We ran rVV10 on MgBr2 [R-3m] and found that its enthalpy of formation is -1.78 eV atom⁻¹. In the lab, MgBr2 (P-3m1) shows a formation enthalpy of -526 kJ/mol, or -1.817 eV/atom (298 K).

We ran DFT (r2SCAN) on TaWMoC3 [R3] and found that its enthalpy of formation is -0.25 eV atom⁻¹.

We ran DFT-PBEsol on LiCuInAlTe2S2 [P1] and found that its enthalpy of formation is -0.64 eV atom⁻¹.

When AgTlGeSe4 [I-4] is calculated with vdW-DF-cx (remark: doubtful: it includes the strain energy of another functional's geometry), the enthalpy of formation is -0.16 eV atom⁻¹.

When Mg3Hg2ZnSe6 [P3m1] is calculated with optB88-vdW (remark: doubtful: it includes the strain energy of another functional's geometry), the enthalpy of formation is -0.82 eV atom⁻¹.

We ran DFT-PBEsol on Ga2AlPAs2 [I-4m2] and found that its enthalpy of formation is -0.38 eV atom⁻¹.

We ran DFT (r2SCAN) on RbCdInBr6 [P312] and found that its enthalpy of formation is -1.38 eV atom⁻¹.

We ran optB88-vdW on LuH2Br [R-3m] and found that its enthalpy of formation is -1.24 eV atom⁻¹.

We ran PET-MAD-S 1.6+D3(BJ) (machine-learned potential) on BSeF [R3m] and found that its enthalpy of formation is -1.43 eV atom⁻¹.

When Cu2Si [Cmcm] is calculated with hybrid DFT (HSE06), the enthalpy of formation is 0.02 eV atom⁻¹.

When BaNbNO2 [P4mm] is calculated with hybrid DFT (HSE06), the enthalpy of formation is -2.34 eV atom⁻¹.

We ran HSE06+D3(BJ) on ZnBiI [Cmcm] and found that its enthalpy of formation is -0.39 eV atom⁻¹.